Calculated properties

monoclinic Cl6CoIr [No. 5], two-dimensional crystal, 2 layers thick by rev-vdW-DF2 -> mean distance to the nearest neighbour 2.269 Å, height between the outermost atoms 8.220 Å, mean spacing of the layers 5.648 Å
tetragonal AuHf2(001) surface [No. 139], t_film = 11.5 Å by DFT-PBEsol -> mean distance to the nearest neighbour 2.912 Å, distance between the film's outermost nuclei 9.332 Å, shortest distance between two atoms 2.911 Å
orthorhombic AgCo2Ir(110) surface [No. 47], t_film = 6.4 Å by DFT-PBEsol -> mean distance to the nearest neighbour 2.505 Å, distance between the film's outermost nuclei 4.648 Å, shortest distance between two atoms 2.381 Å
CdSb4 [P21/c], (001) surface, 4.5 Å film by DFT-PBE -> mean distance to the nearest neighbour 2.827 Å, distance between the film's outermost nuclei 3.483 Å, shortest distance between two atoms 2.768 Å
NbO4Ti, (010) thin film, approximately 10 Å in thickness, {110}-oriented in the parent tetragonal frame, sulfur in place of the outermost oxygen by DFT (LDA) -> mean distance to the nearest neighbour 1.979 Å, height between the outermost atoms 10.57 Å, distance from a replaced site to the nearest atom of the rest of the film 2.356 Å
orthorhombic ordered Sn0.5Si0.5O2(100) surface [No. 31], t_film = 7.4 Å by DFT-r2SCAN -> mean distance to the nearest neighbour 1.816 Å, distance between the film's outermost nuclei 6.636 Å, shortest distance between two atoms 1.625 Å
ScN, (110) film, about 10 Å thick, with Ti for the outermost Sc by DFT-PBEsol -> mean distance to the nearest neighbour 2.079 Å, height between the outermost atoms 7.654 Å, distance from a replaced site to the nearest atom of the rest of the film 1.989 Å
tetragonal As3GaIn2(100) surface [No. 119], t_film = 4.2 Å by DFT-PBEsol -> mean distance to the nearest neighbour 2.510 Å, distance between the film's outermost nuclei 2.972 Å, shortest distance between two atoms 2.414 Å
monoclinic ordered Zr0.5Ti0.5S2(010) surface [No. 11], t_film = 7.3 Å by DFT-PBEsol -> mean distance to the nearest neighbour 2.316 Å, distance between the film's outermost nuclei 6.882 Å, shortest distance between two atoms 2.205 Å
α-cristobalite-like carbon dioxide(001) surface, t_film = 16.9 Å by DFT-PBE -> mean distance to the nearest neighbour 1.354 Å, distance between the film's outermost nuclei 17.02 Å, shortest distance between two atoms 1.185 Å
half-Heusler MgPtSb(110) surface, t_film = 4.5 Å by DFT-PBE -> mean distance to the nearest neighbour 2.598 Å, distance between the film's outermost nuclei 2.396 Å, shortest distance between two atoms 2.567 Å
orthorhombic Cs2FN(100) surface [No. 44], t_film = 5.6 Å by DFT-PBEsol -> mean distance to the nearest neighbour 2.475 Å, distance between the film's outermost nuclei 3.823 Å, shortest distance between two atoms 1.144 Å